DFT results

According to DFT-r2SCAN, In substituting for Ir (site 1 of 3) in La2Ir4NiGe3 (P-4m2) (1 in 12) has an electronic density of states near the Fermi level (within about 0.4 eV) of 0.673 states/eV per atom.